formula	symmetry	case	method	remark	result
PbₓGe₁₋ₓSe (x = 0.867)	No. 225	random-alloy phase	r2SCAN+rVV10	-	mixing energy 12.3 meV/atom; interaction parameter 0.213 eV per shared site; density 7.85 g/cm³; volume above Vegard's law 1.6 %
Ni0.5Mn0.5TiO3	R-3	random alloy	r2SCAN+U	-	mixing energy 6.4 meV/atom; interaction parameter 0.128 eV per shared site; net spin moment 0.00 μB/atom; density 4.82 g/cm³; volume above Vegard's law 0.0 %
BAs0.969N0.031	F-43m	random alloy	r²SCAN	-	mixing energy 56.2 meV/atom; interaction parameter 3.772 eV per shared site; density 5.20 g/cm³; volume above Vegard's law 0.2 %
Sc0.5Ti0.5N	Fm-3m	random alloy	r²SCAN	Its Ti was calculated without spin, though such an ion may have a moment. In our three tests the state with spin was the lower, so these values may be a wrong state's	mixing energy 9.9 meV/atom; interaction parameter 0.079 eV per shared site; density 4.86 g/cm³; volume above Vegard's law -0.7 %
Ni0.5Zn0.5Pt	P4/mmm	random alloy	r²SCAN	-	mixing energy 13.1 meV/atom; interaction parameter 0.104 eV per shared site; net spin moment 0.30 μB/atom; density 15.62 g/cm³; volume above Vegard's law 0.3 %
InTaₓNb₁₋ₓO₄ (x = 0.35)	No. 13	random-alloy phase	r²SCAN	-	mixing energy -0.1 meV/atom; interaction parameter -0.002 eV per shared site; density 6.92 g/cm³; volume above Vegard's law 0.0 %
Sr₂.₇Ba₀.₃V₂O₈	No. 166	random-alloy phase	r²SCAN	The cell didn't keep the structure that is given, since the atoms of one kind of site moved 0.20 Å together, so its values are those of a distorted form	mixing energy 2.2 meV/atom; interaction parameter 0.107 eV per shared site; density 4.54 g/cm³; volume above Vegard's law 0.3 %
PdTe₁₋ₓBiₓ (x = 0.75)	No. 194	random-alloy phase	r²SCAN	-	mixing energy -6.2 meV/atom; interaction parameter -0.066 eV per shared site; density 10.94 g/cm³; volume above Vegard's law 0.0 %